First-principles data

With SOGGA, we obtain for Lu substituting for Ti (3-fold site) in TiO in P-62m (1 in 18) a DOS near EF (about ±0.4 eV) of 0.166 states/eV per atom. Calculations on MgYAg in P-62m, No. 189 with HSE12 yield a DOS near EF (about ±0.4 eV) of 0.602 states/eV per atom. Calculations on Y3PtPd2Sn3 in P31m, No. 157 with vdW-DF2 yield a DOS near EF (about ±0.4 eV) of 0.398 states/eV per atom. Calculations on the point defect Vac(Ti)^{×} (site 3 of 5) in HfTi5V2N4 in Pm, No. 6 (36-atom simulation cell) with DFT-r2SCAN yield a DOS near EF (about ±0.4 eV) of 0.577 states/eV per atom.